First-principles data

Ba2In3Ga in Cm, No. 8 / DFT (PBEsol) / electron-phonon-coupling-weighted log-average phonon energy: 9.8 meV / twice the first moment of the Eliashberg function α²F(ω): 28 meV²
Y2O2Se in P-3m1, temperature: 300 / PET-OMAD, anharmonic (SCPH), on a structure that the potential relaxed and DFT didn't / MLIP-based SCPH lowest static phonon frequency of the superlattice at 300 K: 43 cm-1 / static frequency of the softest cell-doubling mode at 300 K (SCPH, machine-learned potential): 75 cm-1 / SCPH anharmonicity score at 300 K computed with a machine-learned interatomic potential: 0.21 / F_vib(300 K, SCPH, MLIP): 12.3 meV per atom / temperature above which the structure is dynamically stable by SCPH with a machine-learning interatomic potential: 0.0 K